DFT results

Q: What does r2SCAN+rVV10 give for Pd$_{2}$SBr$_{2}$ (I4$_{1}$/amd, #141)?
A: The volume is 28.6 Å³ per atom.

Task: estimate the r2SCAN meta-GGA result for Sr$_{3}$Pd$_{7}$Zn$_{2}$ (R$\bar{3}$m, #166).
Answer: volume 19.3 Å³ per atom

Task: estimate the r2SCAN meta-GGA result for Mg3ZrIn4 (I4/mmm).
Answer: volume 22.0 Å³ per atom

Task: estimate the r2SCAN+rVV10 result for TaCl$_{2}$F$_{2}$ (Immm, #71).
Answer: volume 18.8 Å³ per atom